SrCa3O4 [Pm-3m] was studied in Boltzmann equation in r2SCAN, where its share of the lattice thermal conductivity that is tunnelling between modes at 300 K by the Boltzmann equation in r2SCAN equals 3.00 %, its ratio of the best direction's lattice thermal conductivity to the worst's at 300 K by the Boltzmann equation in r2SCAN equals 1.00, its lattice thermal conductivity in its worst direction at 300 K by the Boltzmann equation in r2SCAN equals 10.97 W/(m K), its mean width of the phonons, as a share of their frequency, at 300 K by the Boltzmann equation in r2SCAN equals 2.90 % and its mean lattice thermal conductivity in r2SCAN at 300 K equals 10.97 W/(m K).